Simulation summary

According to PBEsol+D3(BJ)-ATM, Hf2 K1 La1 O6 (P4/mmm) has a polycrystalline shear modulus in the Voigt-Reuss-Hill approximation of 96.57 GPa, a polycrystalline Young's modulus (Hill) of 245.9 GPa, an elastic stiffness coefficient c11 of 348.7 GPa, an elastic stiffness coefficient c12 of 69.93 GPa and an elastic stiffness coefficient c13 of 102.5 GPa. According to DFT (r2SCAN), Cd4STe3 (Pmm2) has a polycrystalline shear modulus in the Voigt-Reuss-Hill approximation of 14.88 GPa, a polycrystalline Young's modulus (Hill) of 40.16 GPa, a VRH Poisson's ratio of 0.349, a vL (polycrystal) of 3.410 km/s and a speed of sound (shear waves, polycrystal) of 1.643 km/s. At the MACE-MPA-0 (machine-learned potential) level, Sn4C3Ge (Amm2) shows a polycrystalline shear modulus in the Voigt-Reuss-Hill approximation of 38.88 GPa and a polycrystalline Young's modulus (Hill) of 104.8 GPa. At the rVV10 level, orthorhombic GeS (Pnma) shows a polycrystalline shear modulus in the Voigt-Reuss-Hill approximation of 19.13 GPa, a polycrystalline Young's modulus (Hill) of 47.53 GPa and a VRH Poisson's ratio of 0.242. According to PET-OMat-S (machine-learned potential), Ba1 O6 Sr1 Ta2 (P4/mmm) has a polycrystalline shear modulus in the Voigt-Reuss-Hill approximation of 74.27 GPa, a polycrystalline Young's modulus (Hill) of 195.6 GPa, an elastic stiffness coefficient c11 of 342.5 GPa, an elastic stiffness coefficient c12 of 99.16 GPa, an elastic stiffness coefficient c13 of 93.35 GPa and an elastic stiffness coefficient c33 of 345.3 GPa. At the PET-OMAD-S (machine-learned potential) level, InB3Al2N6 (P3m1) shows a polycrystalline shear modulus in the Voigt-Reuss-Hill approximation of 108.1 GPa, a polycrystalline Young's modulus (Hill) of 279.4 GPa, an elastic stiffness coefficient c11 of 330.7 GPa, an elastic stiffness coefficient c12 of 177.6 GPa, an elastic stiffness coefficient c13 of 104.8 GPa and an elastic stiffness coefficient c33 of 617.4 GPa. At the PET-OMAD-S (machine-learned potential) level, Al3 Ga3 P1 Sb5 (P3m1) shows a polycrystalline shear modulus in the Voigt-Reuss-Hill approximation of 27.19 GPa, a polycrystalline Young's modulus (Hill) of 69.52 GPa, an elastic stiffness coefficient c11 of 92.52 GPa, an elastic stiffness coefficient c12 of 33.69 GPa, an elastic stiffness coefficient c13 of 29.11 GPa and an elastic stiffness coefficient c33 of 102.3 GPa. According to PET-OMat-S (machine-learned potential), Al6 Nb1 Ti1 (Cmmm) has a polycrystalline shear modulus in the Voigt-Reuss-Hill approximation of 85.89 GPa and a polycrystalline Young's modulus (Hill) of 206.3 GPa.